With r2SCAN meta-GGA, we obtain for Cu5AlO4 (copper aluminum oxide) (P-1) a calculated energy gap of 0.0 eV.
With r2SCAN meta-GGA, we obtain for Cs2MoO3(O2) (P1) a calculated energy gap of 3.3 eV.
With r2SCAN meta-GGA, we obtain for AgZnAlO3 (silver zinc aluminum oxide) (Cm) a calculated energy gap of 1.5 eV.
With HSE06 hybrid DFT, we obtain for ordered Cs0.5RbNa0.5RuO4 (P-3m1) a calculated energy gap of 2.6 eV.
With r2SCAN meta-GGA, we obtain for TiMo2N4 (titanium molybdenum nitride) (Cm) a calculated energy gap of 0.0 eV.
Calculations on LiBiS2 (lithium bismuth sulfide) (R-3m) with HSE06 hybrid DFT yield a calculated energy gap of 2.0 eV.
Calculations on the Ni-Zn compound NiZn3 (Pm-3m) with r2SCAN meta-GGA yield a calculated energy gap of 0.0 eV.
With HSEsol, we obtain for Cs4Sb2I3Cl9 (P4mm) a calculated energy gap of 0.7 eV.